Simulation summary

Calculations on a sheet of GeBi2Se2Te2 with r2SCAN (remark: doubtful) yield an ionization energy of 4.56 eV. Calculations on a freestanding sheet of InGaSSe with LDA (remark: doubtful) yield an ionization energy of 5.86 eV. With PW91, we obtain for a freestanding sheet of WS2 an ionization energy of 5.79 eV. Calculations on a sheet of CdInAlSe4 with PBE+D3(BJ) yield an ionization energy of 4.97 eV.